Simulation summary

Compound & Symmetry & Case & Functional & Energy relative to the unstrained cell [meV/atom] & Uniaxial stress, positive in tension [GPa] \\
\hline
GeSiO4 & Cmmm & +2.4% uniaxial strain along [100] & DFT (r2SCAN) & 7.420 & 11.25 \\